{"formula": "monoclinic CdCu₂GeS₃Se(010)", "sg": "Cm, #8", "case": "film 7.8 angstroms in thickness", "xc": "DFT-PBEsol", "surface energy [J/m2]": 0.6}